Calculated properties

Calculations on the etch step (*GeH)(*Si)2Si(OH) + HF(g) + H2O(g) → (*GeH)(*Si)SiF(OH) + *SiH + H2O(g) (HF breaking the Si-Si back bond, with H2O as the proton's relay) on slab of Si0.5Ge0.5(100) with OH and H bonded to the Si and Ge atoms of each dimer, respectively, on alternating sides of the row (initial coordination shell of Si: O at 1.66 Å, two Si at 2.35 and 2.36 Å, Ge at 2.47 Å, rupture of the 2.35 Å bond, supercell area 1.22 nm²) with HSE06-D3(BJ)//r²SCAN+rVV10 with a ωB97M-V cluster correction (remark: not checked against measurements; one random arrangement of the alloy) yield an energy of co-adsorption of both molecules prior to reaction (exothermic negative) of -1.20 eV.
Calculations on the etch step (*N)2(*NH)SiH + HF(g) + H2O(g) → (*N)2SiHF···*NH2 + H2O(g) (HF adding across the Si-N back bond (to *NH), with H2O as the proton's relay) on β-Si3N4(0001) with 6.0 Si-H and 6.0 NH per nm² (1.50 nm² slab model) with HSE06-D3(BJ)//r²SCAN+rVV10 with a ωB97M-V cluster correction (remark: not checked against measurements) yield an energy of co-adsorption of both molecules prior to reaction (exothermic negative) of -0.92 eV, a ΔE (separated reactants → separated products) of 0.05 eV, a reaction energy from separated reactants to adsorbed products of -0.30 eV and an energy required to desorb the volatile reaction product of 0.35 eV.
Calculations on the etch step (*CH2)(*O)2SiF + HF(g) + NH3(g) → (*O)2SiF2 + *CH3 + NH3(g) (HF breaking the Si-C back bond, with NH3 as the proton's relay; CH2 in place of one of the site's O neighbours) on OH-covered SiO2 (101) surface (α-cristobalite model) with 4.9 (Si-O)3Si-OH groups per nm² (A = 1.63 nm² per surface cell) with ωB97M-V//r²SCAN+rVV10 with a CCSD(T) cluster correction (remark: not checked against measurements) yield an E_ads of both molecules together before reaction (negative if bound) of -1.33 eV, a ΔE_rxn (separated reactants → separated products) of -0.58 eV, a reaction energy from the separated reactants to the adsorbed products, before desorption of -1.09 eV and an energy of the desorbed gaseous product relative to its adsorbed state of 0.51 eV.
With RPBE//r²SCAN+rVV10, we obtain for the etch step *Mg + *OH + HF(g) + H2O(g) → *Mg-F + H2O(g) + H2O(g) (HF turning OH into H2O, with H2O as the proton's relay) on MgO(111) after hydroxylation, with a bridging OH density of 13.1 nm⁻² (0.91 nm² slab model) (remark: not checked against measurements) an energy of co-adsorption of both molecules prior to reaction (exothermic negative) of -0.64 eV and a ΔE (separated reactants → separated products) of -1.05 eV.